formula  system  functional  remark  harmonic vibrational wavenumber ν̃ [cm^-1]  harmonic wavenumber ν̃ of the deuterated analogue (D instead of H) [cm^-1]
α-cristobalite SiO₂(101) surface with 4.9 single silanol groups per nm²  band of the Hf-O stretch of O bonded to Hf and Mg (one mode per cell) at the reacting site after the step Mg-O-H* + Hf(NMe2)4 → Mg-O-Hf(NMe2)3* + HNMe2 (earlier: MgCp2 binds at O-H and loses Cp as CpH, then H2O replaces the grafted group's Cp with OH, releasing CpH), lateral cell size 1.6 nm²  r²SCAN+rVV10  such values missed their lab check in r2SCAN+rVV10; the product may have lower forms  744  750